At the PBEsol+DMFT level, PtFe (Pmma) shows a largest local d moment surviving at long times in the paramagnet of 2.480 μ_B and a largest instantaneous d-shell moment m_inst of 2.760 μ_B.